Simulation summary

Formula & Space group & Theory & Density of states within about 0.4 eV of the Fermi energy [states/eV per atom] \\
\hline
HfTiO2 & P-6 & PBE+U & 0.135 \\